Simulation summary

compound, symmetry, functional, remark, result
CsKNaSb, #164, DFT-HSE06, -, theoretical smallest valence-to-conduction band separation at the same k-point 1.04 eV; theoretical band gap in the presence of spin-orbit coupling 0.86 eV; theoretical min. direct gap (incl. SOC) 0.86 eV
Engel's salt (KMgH9C2O10), -, DFT-HSE06, -, theoretical smallest valence-to-conduction band separation at the same k-point 7.07 eV; theoretical band gap in the presence of spin-orbit coupling 7.03 eV
silver selenate, #70, DFT-HSE06, -, theoretical smallest valence-to-conduction band separation at the same k-point 2.41 eV; theoretical band gap in the presence of spin-orbit coupling 2.16 eV
C4H4BrN2O3Rb, #14, r²SCAN+rVV10, -, theoretical smallest valence-to-conduction band separation at the same k-point 3.54 eV
Na2CeCuF8, #2, DFT-HSE06, -, theoretical smallest valence-to-conduction band separation at the same k-point 3.10 eV
LiCrW2O8, #15, DFT-HSE06, -, theoretical smallest valence-to-conduction band separation at the same k-point 3.92 eV; theoretical band gap in the presence of spin-orbit coupling 3.77 eV
PtSnS4, #12, DFT-HSE06, -, theoretical smallest valence-to-conduction band separation at the same k-point 2.38 eV; theoretical band gap in the presence of spin-orbit coupling 1.99 eV; theoretical min. direct gap (incl. SOC) 2.40 eV
C5H5BBrF4N, #15, r²SCAN+rVV10, -, theoretical smallest valence-to-conduction band separation at the same k-point 4.01 eV
scandium aluminate, #11, DFT-HSE06, -, theoretical smallest valence-to-conduction band separation at the same k-point 6.97 eV; theoretical band gap in the presence of spin-orbit coupling 6.78 eV
C16H12Ag2N8, #2, DFT-HSE06, -, theoretical smallest valence-to-conduction band separation at the same k-point 3.58 eV; theoretical band gap in the presence of spin-orbit coupling 3.58 eV
LiBaCeTe3, #63, DFT-HSE06, -, theoretical smallest valence-to-conduction band separation at the same k-point 1.96 eV
Na2AuTeI6, #1, r²SCAN+rVV10, -, theoretical smallest valence-to-conduction band separation at the same k-point 0.40 eV; theoretical band gap in the presence of spin-orbit coupling 0.13 eV
FrRb4I5, #166, r²SCAN+rVV10, -, theoretical smallest valence-to-conduction band separation at the same k-point 4.26 eV; theoretical band gap in the presence of spin-orbit coupling 3.95 eV; theoretical min. direct gap (incl. SOC) 3.95 eV
CsRa2Ni2F9, #160, DFT-HSE06, -, theoretical smallest valence-to-conduction band separation at the same k-point 6.37 eV; theoretical band gap in the presence of spin-orbit coupling 6.35 eV
Ag8SeF6, #148, DFT-HSE06, -, theoretical smallest valence-to-conduction band separation at the same k-point 1.03 eV; theoretical band gap in the presence of spin-orbit coupling 0.83 eV; theoretical min. direct gap (incl. SOC) 1.01 eV
RbKTeF6, #143, DFT-r2SCAN, -, theoretical smallest valence-to-conduction band separation at the same k-point 5.39 eV; theoretical band gap in the presence of spin-orbit coupling 5.10 eV
CaMoN2, #194, DFT-HSE06, -, theoretical smallest valence-to-conduction band separation at the same k-point 1.73 eV; theoretical band gap in the presence of spin-orbit coupling 0.47 eV
La2AlRhO6, Fm-3m, DFT-HSE06, -, theoretical smallest valence-to-conduction band separation at the same k-point 3.35 eV; theoretical band gap in the presence of spin-orbit coupling 3.20 eV
RbOsSbO6, #74, DFT-HSE06, -, theoretical smallest valence-to-conduction band separation at the same k-point 1.34 eV
C32H26N2O2S4, #2, r²SCAN+rVV10, -, theoretical smallest valence-to-conduction band separation at the same k-point 0.85 eV
Cs2Pm2ZrS6, C2/m, r²SCAN+rVV10, 4f levels left out, theoretical smallest valence-to-conduction band separation at the same k-point 2.39 eV
NaBrCl3, #1, DFT-HSE06, -, theoretical smallest valence-to-conduction band separation at the same k-point 3.35 eV; theoretical band gap in the presence of spin-orbit coupling 3.28 eV
cubic perovskite potassium manganese fluoride, #221, DFT-HSE06, -, theoretical smallest valence-to-conduction band separation at the same k-point 5.20 eV
AgPbICl2, P21/m, DFT-HSE06, -, theoretical smallest valence-to-conduction band separation at the same k-point 2.89 eV; theoretical band gap in the presence of spin-orbit coupling 2.38 eV; theoretical min. direct gap (incl. SOC) 2.45 eV